DFT results

We ran r2SCAN+rVV10 on the reaction Co(CO)3(NO) → O* + C3CoNO3* at a full inhibitor layer of butanethiol (bound by BuSH → C4H9S* + ½ H2; 5.6 per nm²) on bare TiN(100) (1.78 nm² cell) (remark: not checked against measurements; a higher saddle may lie on the way; an unconfirmed saddle; its electronic state is in doubt; the inhibitors move aside, over an unknown barrier; the reference layer relaxed to a lower form) and found that its transition-state energy relative to the adsorbed state is 2.32 eV.

We ran rev-vdW-DF2//r2SCAN+rVV10 on the reaction C4H3S* + H2 → thiophene + H* at a full inhibitor layer of thiophene (bound by thiophene → C4H3S* + ½ H2; 4.7 per nm²) on pristine Cu(111) (1.48 nm² cell) (remark: r2SCAN+rVV10 missed its lab check on layers' densities and losses) and found that its transition-state energy relative to the adsorbed state is 1.13 eV, its TS energy relative to separated reactants is 1.08 eV, its ΔE$_{rxn}$ (separated reactants → adsorbed products) is -0.70 eV, its ΔE$_r$ for non-interacting reactants going to non-interacting products is -0.08 eV, its net reaction energy with reactants and products at infinite separation and the surface annealed is -0.21 eV and its energy of desorption of the volatile product is 0.61 eV.

We ran rev-vdW-DF2//r2SCAN+rVV10 on the reaction C6H11O* + H2O → C6H12O + OH* at a full inhibitor layer of 3-hexyne (bound by hexyne + H* → C6H11*; 2.7 per nm²) on W native oxide, modeled as a-WO$_3$ with 4.1 OH/nm² (1.46 nm² cell) (remark: r2SCAN+rVV10 missed its lab check on layers' densities and losses; one patch of a glass that a learned potential made) and found that its transition-state energy relative to the adsorbed state is 1.52 eV, its TS energy relative to separated reactants is 1.12 eV, its ΔE$_{rxn}$ (separated reactants → adsorbed products) is 0.08 eV, its ΔE$_r$ for non-interacting reactants going to non-interacting products is 0.40 eV and its energy of desorption of the volatile product is 0.32 eV.

When the reaction C3H9OSi* + H* → C3H10OSi at a full inhibitor layer of (dimethylamino)trimethylsilane (bound by SiMe3(NMe2) + H* → SiC3H9* + C2H7N; 3.1 per nm²) on OH-terminated monoclinic HfO$_2$($\bar{1}$11) (2.3 terminal and 2.3 bridging OH nm⁻²) (1.31 nm² cell) is calculated with optB88-vdW//r2SCAN+rVV10 (remark: r2SCAN+rVV10 missed its lab check on layers' densities and losses; a lower path may exist), the kinetic barrier is 0.93 eV.

When the reaction Hf(NMe2)4 → Hf(NMe2)3* + NMe2* (Hf(NMe2)4 = tetrakis(dimethylamido)hafnium) at a full inhibitor layer of aniline (bound by aniline → C6H6N* + ½ H2; 3.3 per nm²) on pristine Ru(10$\bar{1}$0) (0.92 nm² cell) is calculated with rev-vdW-DF2//r2SCAN+rVV10 (remark: not checked against measurements; crowded by its periodic images; its electronic state is in doubt; r2SCAN+rVV10's magnetism here may be an artefact; the inhibitors move aside, over an unknown barrier), the transition-state energy relative to the adsorbed state is 2.95 eV.

We ran optB88-vdW//r2SCAN+rVV10 on the reaction N-H* + Mn(EtCp)2 → N-Mn(EtCp)* + EtCpH (Mn(EtCp)2 = bis(ethylcyclopentadienyl)manganese) on amorphous Si3N4 with 4.3 NH2 and 4.3 NH per nm² (1.16 nm² cell) (remark: r2SCAN+rVV10 missed its lab check on barriers; crowded by its periodic images; includes a change of spin, on which the methods differ by about 1 eV; its edge-sharing tetrahedra may be unusually reactive; one patch of a glass that a learned potential made; the slab has a lower form) and found that its transition-state energy relative to the adsorbed state is 1.70 eV.

When the reaction Cl* + Hf(MeCp)2Me(OMe) → Me* + Hf(MeCp)2Cl(OMe) (Hf(MeCp)2Me(OMe) = methoxo(methyl)bis(methylcyclopentadienyl)hafnium) on low-cristobalite SiO$_2$(101) carrying 4.9 surface-bound Cl per nm² (1.63 nm² cell) is calculated with r2SCAN+rVV10 (remark: this method missed its lab check on barriers; a higher saddle may lie on the way), the transition-state energy relative to the adsorbed state is 1.09 eV and the TS energy relative to separated reactants is 0.45 eV.

We ran HSE06-D3(BJ)//r2SCAN+rVV10 on the reaction RuH(PhEt)* + H2 → RuH(H2)* + PhEt on Si(100)-(2×1), with one H on each dimer atom, carrying the product of Ru(PhEt)(Et-chd) → Ru(PhEt)* + Et-chd (1.18 nm² cell) (remark: not checked against measurements; a lower path may exist; the precursor's own reaction is doubtful; the products lie above the transition state) and found that its transition-state energy relative to the adsorbed state is 1.25 eV and its TS energy relative to separated reactants is 1.13 eV.

We ran rev-vdW-DF2//r2SCAN+rVV10 on the reaction Ru(dmpd)* + H2 → RuH* + Hdmpd on AlN(0001), with NH2 on three in four of the top Al atoms and NH3 on the rest, carrying the product of N-H* + Ru(dmpd)2 → N-Ru(dmpd)* + Hdmpd (1.00 nm² cell) (remark: not checked against measurements; the polar slab has an unscreened field; the precursor's own reaction is doubtful; the reference surface relaxed to a lower form; the saddle may be that of another motion) and found that its transition-state energy relative to the adsorbed state is 1.45 eV and its TS energy relative to separated reactants is 1.37 eV.

When the reaction Ru(dmbd)(CO)2* + H2 → Ru(dmbd)(CO)(H2)* + CO on hydroxylated monoclinic ZrO2(-111), with 4.5 bridging OH per nm², carrying the product of Ru(dmbd)(CO)3 → Ru(dmbd)(CO)2* + CO (1.33 nm² cell) is calculated with ωB97M-V//r2SCAN+rVV10 (remark: not checked against measurements), the transition-state energy relative to the adsorbed state is 1.80 eV, the TS energy relative to separated reactants is 1.59 eV, the ΔE$_{rxn}$ (separated reactants → adsorbed products) is 0.96 eV, the ΔE$_r$ for non-interacting reactants going to non-interacting products is 0.99 eV and the energy of desorption of the volatile product is 0.03 eV.

When the reaction ZnEt2 → ZnEt* + Et* (ZnEt2 = diethylzinc) on amorphous Al$_2$O$_3$ surface bearing 7.2 OH groups per nm² (1.11 nm² cell) is calculated with ωB97M-V//r2SCAN+rVV10 (remark: r2SCAN+rVV10 missed its lab check on barriers; an approximate top, which may be no true saddle; one patch of a glass that a learned potential made; other bonds change too; the slab has a lower form), the transition-state energy relative to the adsorbed state is 1.09 eV and the TS energy relative to separated reactants is -0.07 eV.

We ran rev-vdW-DF2//r2SCAN+rVV10 on the reaction Ge-H* + MoOCl4 → Ge-(MoOCl4·H)* on Ge(100) (2×1) reconstructed surface with every dimer atom capped by one H (1.28 nm² cell) (remark: r2SCAN+rVV10 missed its lab check on barriers; a higher saddle may lie on the way; an electron probably moves on adsorption) and found that its transition-state energy relative to the adsorbed state is 0.97 eV.

When the reaction Mo(PhEt)(PhEt·H)* + H2 → MoH(PhEt)* + PhEt·H2 on amorphous TiO2 with 4.1 OH per nm², carrying the product of O-H* + Mo(PhEt)2 → O-Mo(PhEt)(PhEt·H)* (1.46 nm² cell) is calculated with rev-vdW-DF2//r2SCAN+rVV10 (remark: not checked against measurements; a lower path may exist; one patch of a glass that a learned potential made; other bonds change too; the precursor's own reaction is doubtful), the transition-state energy relative to the adsorbed state is 0.84 eV and the TS energy relative to separated reactants is 0.75 eV.

When the reaction Ru(EtCp)2 → C14H17Ru* + H* (by C-H scission, with the H going to the surface's O; Ru(EtCp)2 = bis(ethylcyclopentadienyl)ruthenium) on W(110), with half a layer of O in threefold hollows (2×1) (1.13 nm² cell) is calculated with r2SCAN+rVV10 (remark: this method missed its lab check on barriers), the transition-state energy relative to the adsorbed state is 0.47 eV and the TS energy relative to separated reactants is -0.58 eV.

When the reaction RuCpEt(CO)2 → RuC9H10O2* (in which its C bonds to the surface's N; RuCpEt(CO)2 = dicarbonyl(cyclopentadienyl)(ethyl)ruthenium) on distorted bare cubic TaN(100) surface (1.54 nm² cell) is calculated with RPBE//r2SCAN+rVV10 (remark: r2SCAN+rVV10 missed its lab check on barriers; a structure isn't fully relaxed; its electronic state is in doubt; the ideal slab's distortion is peculiar to this cell), the transition-state energy relative to the adsorbed state is 1.27 eV and the TS energy relative to separated reactants is 0.73 eV.

When the reaction C5H13O2Si* + H2O → C5H14O3Si + H* at a full inhibitor layer of trimethoxy(propyl)silane (bound by Si(nPr)(OMe)3 → SiC5H13O2* + CH3O*; 1.3 per nm²) on bare C54-TiSi2(001) (1.57 nm² cell) is calculated with rev-vdW-DF2//r2SCAN+rVV10 (remark: r2SCAN+rVV10 missed its lab check on layers' densities and losses; a higher saddle may lie on the way; other bonds change too; the slab has a lower form), the transition-state energy relative to the adsorbed state is 0.93 eV and the TS energy relative to separated reactants is 0.13 eV.